First-principles data

Compound  Case  Theory  Remark  Result
amorphous Ta₂O₅ with 4.7 OH per 100 Å² of surface  reaction [C4H9O3P]H* + Hf(NMe2)4 → [C4H9O3P]Hf(NMe2)3* + HNMe2 (Hf(NMe2)4 = tetrakis(dimethylamido)hafnium) at a full inhibitor layer of butylphosphonic acid (bound by BuPO3H2 + OH* → PC4H10O3* + H2O; 4.7 per nm²), A = 1.27 nm² per cell  ωB97M-V//r2SCAN+rVV10  not checked against measurements; one patch of a glass that a learned potential made; the separated products may be too high; the slab has a lower form  reaction energy from the separated reactants to the separated products -0.16 eV
reaction of adsorbed cyclo[C(CHCH)CCHCHCH] with adsorbed O to adsorbed cyclo[C(CCH)CCHCHCH] and OH on Ir(211)  -  r2SCAN+rVV10//rev-vdW-DF2  not checked against measurements  reaction energy at infinite separation of the adsorbed species -0.17 eV
the reaction CH3CHCHC(CH3)O* → CH3CCHC(CH3)O* + H* on Al/Rh-terminated RhAl(110)  -  RPBE//rev-vdW-DF2  not checked against measurements  reaction energy at infinite separation of the adsorbed species 0.29 eV
clean tungsten (110) surface  reaction [C2H5O]* + MoCl5 → Cl* + [C2H5O]MoCl4* at a full inhibitor layer of ethanol (bound by EtOH → C2H5O* + ½ H2; 6.7 per nm²), less one molecule per cell,, A = 1.48 nm² per cell  r2SCAN+rVV10  not checked against measurements; the reference layer relaxed to a lower form; the separated products may be too high  reaction energy from the separated reactants to the separated products -0.53 eV
reaction Ru(cyclo[CCHCHCHCH])(Cp)* → Ru(Cp)* + cyclo[CCHCHCHCH]* on Ru(10-15)  -  rev-vdW-DF2  this method puts whole depositions too far uphill  reaction energy at infinite separation of the adsorbed species -0.94 eV
decomposition of adsorbed AlH(CH₃)Cl to adsorbed AlHCl and adsorbed CH₃ on Al-terminated θ-CuAl₂(001)  -  RPBE//rev-vdW-DF2  this method puts whole depositions too far uphill  reaction energy at infinite separation of the adsorbed species 0.14 eV
methylated amorphous SiO2 (a model of SiOCH), with 2.8 Si-CH3 and 1.4 OH per nm²  reaction RuCpEt(CO)2 → Ru(C5H5)Et(CO)* + CO (RuCpEt(CO)2 = dicarbonyl(cyclopentadienyl)(ethyl)ruthenium) at a full inhibitor layer of (dimethylamino)trimethylsilane (bound by SiMe3(NMe2) + H* → SiC3H9* + C2H7N; 0.7 per nm²), 1.45 nm² cell  ωB97M-V//r2SCAN+rVV10  not checked against measurements; one patch of a glass that a learned potential made; the separated products may be too high; the slab may have a lower form  reaction energy from the separated reactants to the separated products 1.20 eV
porous OSG (SiCOH) with CH3/Si = 2/3 (Si₂₇C₁₈O₄₅H₅₄ cell)  reaction Si-CH3 + NH3 → Si-NH2 + CH4 of one molecule with one Si-CH3 bond, mean value for 3 representative bonds  r2SCAN+rVV10  this method missed its lab check on reaction energies; the glass is a bond-switching model  energy of reaction (referenced to the free gas and pristine glass, with the byproduct desorbed to the gas phase, negative when favorable) -0.68 eV
reaction Al(EtCp)I2* → AlI2* + (EtCp)* on Al/Ir-terminated IrAl(110)  -  rev-vdW-DF2  this method puts whole depositions too far uphill  reaction energy at infinite separation of the adsorbed species 0.17 eV
the reaction CH3NCHO* → CH3NCO* + H* on Cu(111)  -  optB88-vdW//rev-vdW-DF2  not checked against measurements  reaction energy at infinite separation of the adsorbed species 0.94 eV
dissociation of adsorbed SiH₂F into adsorbed SiH₂ and F on Mo(110)  -  rev-vdW-DF2  not checked against measurements  reaction energy at infinite separation of the adsorbed species 0.15 eV
amorphous Si3N4 with 4.3 NH2 and 4.3 NH per nm²  reaction NH2* + CF3C2H4SH → C3H4F3S* + NH3, 1.16 nm² cell  r2SCAN+rVV10  not checked against measurements; its edge-sharing tetrahedra may be unusually reactive; one patch of a glass that a learned potential made; the slab has a lower form  ΔE, separated reactants → adsorbed products -0.89 eV; reaction energy from the separated reactants to the separated products -0.35 eV; byproduct desorption energy, E_des 0.54 eV
decomposition of surface-bound H₂ to 2 surface-bound hydrogen atoms on Rh(111) already carrying 9.9 O per nm²  in-plane cell area 1.01 nm²  r2SCAN+rVV10//rev-vdW-DF2  not checked against measurements; the search may have missed a lower arrangement of the layer; the slab's lower magnetic state isn't used  reaction energy at infinite separation of the adsorbed species -0.24 eV
Si(100)-(2×1), with one Cl on each dimer atom  etch step (*Ge)2SiCl2 → the surface without it + SiCl2(g) (SiCl2 leaving; once the site has reacted with 1 Cl2; Ge in place of three of the site's Si neighbours), 1.18 nm² cell  r2SCAN+rVV10  not checked against measurements; includes the strain of a crowded layer  ΔE to the adsorbed final state, prior to desorption 1.07 eV
the reaction Al(CH3)2Cl2* → Al(CH3)Cl2* + CH3* on Al-terminated γ-TiAl(110)  -  RPBE//rev-vdW-DF2  this method puts whole depositions too far uphill  reaction energy at infinite separation of the adsorbed species -0.09 eV
CH₃CHCH₂* -> CH₃CCH₂* + H* on δ-Ni₂Si(100) with Ni termination, in the b < a < c setting  -  rev-vdW-DF2  not checked against measurements  reaction energy at infinite separation of the adsorbed species 0.60 eV